DFT results

formula & symmetry & method & lowest ω_opt(Γ) (< 0 if imaginary) [cm-1] \\
\hline
BaCaCu2P2 & P-3m1 & hybrid DFT (HSE06) & 89.06 \\